DFT results

Q: What does HISS give for a Si dangling bond (backed by two Si and one O) near the interface of HfO2/SiO2 on Si(001) (0.5 Å into the Si from interface 4, the lower (001) face of Si against SiO2, total charge 0, reaction: among the atoms of Si-H + HF, a step that breaks Si-H, O-H and Hf-F and forms Si-F, Hf-H and H-H) (remark: one path at one site in one model; a more direct path may be much lower; not checked against measurements)?
A: The reverse barrier is 2.74 eV.